the aqueous cleavage of the W-O bond of WO2(OH)-OWO2OH (a cluster model of WO3) by NH3, 3 further explicit waters, etchant at 1 mol/L, a path on which the metal first binds the new group
functional: PBE0-D3(BJ)/SMD//B3LYP-D4
remark: this method missed its lab check; the metal has fewer neighbors than in many solids, so may react far more easily than its film; the metal may hold too few waters; ωB97M-V's barriers on metals are below measured ones; forms with a further bridge, which can be much lower, were left out
Gibbs energy barrier at 25 °C (largest rise from the reactants or any minimum reached first): 77.0 kJ/mol
log10 of the Eyring rate per bond in s⁻¹ (25 °C, 1 mol/L of etchant): -0.7

wet-etch step in which aqueous F⁻ breaks the Si-C bond of the SiC or SiCO model cluster Si(OH)₃-CH₂SiH₃, 4 further explicit waters, etchant at 1 mol/L, associative path
functional: ωB97M-V/SMD//B3LYP-D4
remark: this method missed its lab check
Gibbs energy barrier at 25 °C (largest rise from the reactants or any minimum reached first): 136.5 kJ/mol
log10 of the Eyring rate per bond in s⁻¹ (25 °C, 1 mol/L of etchant): -11.1
log10 of the second-order Eyring rate constant per bond in L mol⁻¹ s⁻¹ (25 °C, dilute limit): -11.1